crystal & system & theory & remark & result \\
\hline
TiN (100), bare & reaction NiCp2 → Ni(C5H5)* + C5H5* (NiCp2 = bis(cyclopentadienyl)nickel) at a full inhibitor layer of butanethiol (bound by BuSH → C4H9S* + ½ H2; 5.6 per nm²), A = 1.78 nm², P = 10 Pa & transition-state theory on r2SCAN+rVV10 & not checked against measurements; from a constrained structure, not a true saddle; the inhibitors move aside, over an unknown barrier; the reference layer relaxed to a lower form; with estimated vibrations & log10 of the prefactor of the reaction from the adsorbed state in s⁻¹ (250 °C) 12.9; log10 of the rate constant of the reaction from the adsorbed state in s⁻¹ (250 °C) -52.2 \\
amorphous HfO$_2$ with 6.7 OH/nm² & reaction O-H* + Hf(NMe2)4 → O-Hf(NMe2)3* + HNMe2 (Hf(NMe2)4 = tetrakis(dimethylamido)hafnium) at a full inhibitor layer of octylphosphonic acid (bound by OctPO3H2 + OH* → PC8H17O3* + H* + H2O; 5.0 per nm²), less one molecule per cell,, in-plane cell area 1.19 nm² & rev-vdW-DF2//r2SCAN+rVV10 & not checked against measurements; from a constrained structure, not a true saddle; one patch of a glass that a learned potential made; the reference layer relaxed to a lower form & transition-state energy (relative to the separated reactants) 5.20 eV; activation barrier (from the adsorbed state) 5.87 eV; shift of the transition-state energy by the inhibitor (inhibited less uninhibited surface, each at its best site) 6.87 eV \\
methylated amorphous SiO2 (a model of SiOCH), with 2.8 Si-CH3 and 1.4 OH per nm², carrying the product of O-H* + Mo(cht)(CO)3 → O-Mo(CO)3(cht·H)* & reaction Mo(CO)3(cht·H)* + H2 → MoH(CO)3* + cht·H2, in-plane cell area 1.45 nm² & r2SCAN+rVV10 & one patch of a glass that a learned potential made; the precursor's own reaction is doubtful; the slab may have a lower form & length of the new Mo-H bond in the product 1.70 Å \\